{"formula": "MgTaN2", "sg": "I41/amd", "case": "O substituting for N, 1 in 16", "xc": "MACE-MPA-0 (machine-learned potential)", "energy of substitution [eV]": -1.99}
{"formula": "zirconium triselenide (ZrSe3)", "sg": "P21/m, monoclinic", "case": "W on the Zr site, 1 out of 12", "xc": "r2SCAN+rVV10", "remark": "doubtful: the k-mesh, or the interpolation on it, may be too coarse", "energy of substitution [eV]": 4.51}
{"formula": "V3Pd4", "sg": "Cmmm", "case": "Ag substituting for Pd (15-fold site), 1 in 16", "xc": "GGA-PBEsol", "energy of substitution [eV]": 0.45}
{"formula": "scandium germanide Sc5Ge3", "sg": "P63/mcm, hexagonal", "case": "Lu on the Sc site (8-fold site), 1 out of 20", "xc": "PET-OMat-S (machine-learned potential)", "energy of substitution [eV]": 0.27}
{"formula": "LiNbO3-type zinc tin trioxide", "case": "Au on the Sn site, 1 out of 8", "xc": "HSE06 hybrid DFT", "remark": "doubtful: the run may have ended in a false, metastable or unconverged electronic or spin state", "energy of substitution [eV]": 7.49}
{"formula": "Ta3Ru4Al intermetallic", "sg": "R-3m, rhombohedral", "case": "Mn on the Ta site (8-fold site), 1 out of 12", "xc": "GGA-PBEsol", "energy of substitution [eV]": -0.18}
{"formula": "barium yttrium oxide (BaY2O4)", "sg": "Cmcm, orthorhombic", "case": "Sc on the Ba site, 1 out of 4", "xc": "r2SCAN+SOC", "energy of substitution [eV]": 1.14}
{"formula": "dimagnesium tricarbide (Mg2C3)", "sg": "C2/m, monoclinic", "case": "Si on the C site (5-fold site), 1 out of 36", "xc": "optB88-vdW", "remark": "doubtful: it includes the strain energy of another functional's geometry", "energy of substitution [eV]": 2.18}